DFT results

At the DD-PBE0 on HSE06 geometries level, the Ge_{Si}–C_{Si} pair in beta-Si3N4 (charge -1, spin 1/2, about C1 symmetry, nucleus: Ge with 4 N at 1.81 to 1.88 Å, part of the defect, 3.02 Å from the atom with the most spin) shows a nuclear quadrupole coupling constant CQ of ⁷³Ge of 17.1 MHz and a ∫(ρ↑ − ρ↓) dV over the atom's Voronoi cell of 0.043 electrons. According to r2SCAN+rVV10, the band of the symmetric Ir-C stretch of CH bonded to two C and Ir (mixed with the skeletal bend at CH bonded to two C and Ir; one mode per cell) at the reacting site after the step O-H* + Ir(EtCp)(cod) → O-Ir(cod)* + EtCpH (cod = 1,5-cyclooctadiene) on (101) surface of α-cristobalite SiO2 with 4.9 Q³ silanols/nm² (simulation cell of 1.6 nm²) (remark: the product may have lower forms) has an average bond length for the stretching mode of 2.075 Å, a Cartesian interatomic force constant along the bond of 9.5 eV/Å² and a participation of the named motion in the band of 38 %. At the HISS + one-dimensional multiphonon theory with HSE06 coupling level, P_{In} in InP (spin magnetic moments of 0 and 1 μB in charge states +2 and +1, respectively) (remark: from an extrapolated curve; near or past the s-wave limit, so it only shows fast capture; depends on where the coupling is taken; such values missed their lab check badly, and real capture can be far faster) shows a direct MPE electron capture cross section at room temperature (initial charge +2) of 3.8e-13 cm². At the HSE06 level, interstitial O in amorphous In-Ga-O with an In/Ga atomic ratio of 2/1 (site hosting a peroxide (O–O) dimer at q = 0, O neighbours In at 2.18, 2.23, 2.26 Å and O neighbours In at 2.17, 2.43, 2.56 Å) (remark: a learned potential made the glass; not checked against measurements, and a related check on crystals missed; the RPA puts such levels lower in energy; one site in one model) shows a (0/2-) CTL below the CBM of 1.00 eV. At the PBEsol on r2SCAN geometries level, Ca impurity in WN [No. 221] (chemical potentials bounded by the elemental phases or spontaneous vacancy formation, competing compounds not considered) (remark: not checked against measurements) shows an equilibrium interstitial diffusion activation energy Q in the W-rich limit, measured from its lowest-energy site of 6.80 eV and an equilibrium interstitial diffusion activation energy Q in the N-rich limit, measured from its lowest-energy site of 6.80 eV. According to HSE06 on r2SCAN geometries, a Zn atom (bonded to 4 O; 3.83 Å from the defect) at interstitial H (charge -1; as a hydroxyl; nearest metals Ga at 2.4 Å, Zn at 2.6 Å, Zn at 2.7 Å, Zn at 2.8 Å and Zn at 2.8 Å) in amorphous GaZnO_x (Ga/Zn = 1/5) (remark: such values missed their lab check; a learned potential made the glass; metals trap two of the electrons, and in HSE06 such forms are almost never as stable as charge +1; includes a lasting rearrangement of the glass) has an electric quadrupole interaction constant C_Q(⁶⁷Zn) of 18.3 MHz. At the r²SCAN level, vacancy-mediated migration of Mn in Os [No. 194] (substituting for Os, as a complex with a vacant Os site) shows a Q_Bader(Mn), lowest-energy state of 0.80 e, a Mn magnetic moment in the lowest-energy configuration of 3.02 μB, a relaxation volume in the lowest-energy state of -4.9 Å^3 and a d_min(Mn-Os) in the lowest-energy configuration of 2.65 Å. At the r²SCAN level, C_Si near the interface of SiO2 with the polar (0001) and (000-1) faces of 4H-SiC (1.3 Å into the amorphous SiO2 from interface 2, the C face, (000-1), of 4H-SiC against SiO2, at a site bonded to 4 O, Fermi level at the VBM of 4H-SiC, against graphite and Si) (remark: one site in one model; includes a wider rearrangement of the stack; involves a charge that breaks a bond of the interface's own; not checked against measurements) shows a defect formation energy E_f for q = -2 of 10.48 eV. At the r²SCAN level, gallium on the aluminum site near the Al2O3/GaN(0001) interface (4.8 Å from the Ga-face GaN (0001) interface (interface 1) into the amorphous Al2O3, bonded to 4 O) (remark: one site in one model; shallow levels aren't counted) shows a stable charge state across the GaN band gap of 0.00 e. At the RPBE//rev-vdW-DF2 level, the reaction MoH2(EtCp)2* → MoH2(EtCp)* + (EtCp)* on Mo(110) precovered with 9.1 O per nm² (A = 1.75 nm²) (remark: an adsorbate's ring lies on the surface, and has nearly left its metal) shows a reaction barrier measured from the adsorbed reactant of 0.16 eV. According to r2SCAN ΔSCF on r2SCAN+rVV10 geometries, an O atom (in CO; bonded to C) of the adsorbed product of the step CoCp(CO)2 → Co(C5H5)(CO)* + CO* on bare Cu(100) (coverage 0.99 per nm²) (remark: its lab check passed, but had no case like this; the product may have lower forms) has an O 1s core-level binding energy relative to EF (calibrated against one experimental peak) of 531.14 eV. At the r2SCAN on HSE06 geometries level, the Ta_{Hf}–N_{O} pair in monoclinic HfO2 (charge -1, spin 1/2, on the O site with 4 Hf at a mean 2.20 Å, about C1 symmetry, nucleus: Hf with 6 O at 2.05 to 2.26 Å and 1 N at 2.12 Å, 3.34 Å from the atom with the most spin) shows a ∫(ρ↑ − ρ↓) dV over the atom's Voronoi cell of 0.013 electrons. At the rev-vdW-DF2 level, NO adsorbed on Ru(0001) precovered with 0.6 cymene per nm² (1.59 nm² cell, cymene: p-cymene) (remark: this method missed its lab check on clean surfaces) shows an adsorption energy E_ads (negative = bound) of -2.98 eV. At the RPBE on r2SCAN+rVV10 geometries level, one Pb atom on free-standing monolayer 1T-HfS2 with two S vacancies, one in each face and as close as they can be (remark: the same calculation in r2SCAN+rVV10 missed its lab check) shows a depth of the deepest binding site below the free-atom energy (positive if bound) of 2.20 eV, an ETS − E_free atom for penetration through the sheet of -0.46 eV, a most favorable site energy, adatom on the perfect sheet as reference of -0.69 eV and an energy difference between the penetration transition state and an adatom on the pristine sheet, positive if the transition state is higher of 1.05 eV. According to r2SCAN+rVV10//rev-vdW-DF2, AlH(Me-amd) adsorbed on Al/Cu-terminated θ-CuAl2(101) (Me-amd: N,N'-dimethylacetamidinate) (remark: the same calculation in rev-vdW-DF2 missed its lab check) has an energy of formation from Al(s), CH4(g), NH3(g) and H2(g) of 2.95 eV. At the r²SCAN level, Be_{Al} in corundum (Al2O3) (spin magnetic moments of 1 and 0 μB in charge states 0 and -1, respectively) (remark: from an extrapolated curve; such barriers missed their lab check, and real ones can be far lower) shows a hole capture barrier Eb (classical, CCD, initial charge state q = -1) of 0.02 eV and an Eb (Marcus), hole capture, q = -1 of 0.05 eV.